Simulation summary

SnPb5Te6 (P-31m) by DFT (PBEsol) => formation energy -0.3 eV/atom
tetragonal BiTaO5 (No. 85) by HSE06 hybrid DFT => formation energy -1.7 eV/atom
Rb2TeBr6 (I4/m) by SevenNet-l3i5 (machine-learned potential) => formation energy -1.2 eV/atom
cubic TaZrBa2O6 (No. 225) by rMS-RPBEl => formation energy -2.9 eV/atom
HfSi (Cmcm) by DFT (PBEsol) => formation energy -0.9 eV/atom [observed: HfSi (Pnma): formation enthalpy -34 kcal/mol, or -0.737 eV/atom (298 K, listed as formation energy)]
orthorhombic Hg5ZnTe6 (No. 23) by DFT (PBEsol) => formation energy -0.1 eV/atom
Ge5SiC2 (R3m) by BLYP => formation energy 0.5 eV/atom
monoclinic AlIn4N3Sb2 (No. 8) by r2SCAN meta-GGA => formation energy -0.1 eV/atom
tetragonal Ag2BeSiO4 (No. 82) by HSE06 hybrid DFT (remark: doubtful: it includes the strain energy of another functional's geometry) => formation energy -1.8 eV/atom
orthorhombic Hg3Cd3SeTe5 (No. 25) by r2SCAN meta-GGA => formation energy -0.4 eV/atom
monoclinic Tl2Cu2STe3 (No. 5) by DFT (PBEsol) => formation energy -0.1 eV/atom
tetragonal Ga3InAs4 (No. 115) by PET-MAD-S 1.6 (machine-learned potential) => formation energy -0.4 eV/atom
orthorhombic Ga2AlCo4Ge (No. 47) by DFT (PBEsol) => formation energy -0.4 eV/atom
orthorhombic Tl5P3S3 (No. 25) by rSCAN (remark: doubtful: it includes the strain energy of another functional's geometry) => formation energy 0.0 eV/atom
monoclinic La4PAsSb2 (No. 10) by r²SCAN+D3(BJ)-ATM+SOC => formation energy -1.7 eV/atom
cubic barium fluoride (No. 225), started as fluorite by MS2 (remark: doubtful: it includes the strain energy of another functional's geometry) => formation energy -3.8 eV/atom [observed: formation enthalpy -1208 kJ/mol (298 K)]